DFT results

- C15 HfZn2: r2SCAN, for the best-conducting or the mean polarisation (remark: above a zero of ε1 at 2.85 eV that is too damped to count) lowest plasmon energy for the most conductive or the average polarisation 14.66 eV
- BaHg2 (Imma): r2SCAN+rVV10, for the best-conducting or the mean polarisation lowest plasmon energy for the most conductive or the average polarisation 6.71 eV